{"formula": "TcO3F", "sg": "P21/c", "xc": "r2SCAN+rVV10", "calculated Kane energy at the minimum direct band gap [eV]": 0.14}
{"formula": "orthorhombic PdAsS", "sg": "Pmn21", "case": "wavelength: 517, thickness: 200", "xc": "r²SCAN", "lowest plasma energy E_p over electric-field directions [eV]": 3.67, "reflectance R at λ = 517 nm [%]": 47, "LSPR quality factor −ε′/ε″ (λ = 517 nm)": 0.00, "lightness index L*": 72, "CIELAB a*": -3, "b* color value (+ yellow, − blue)": -4}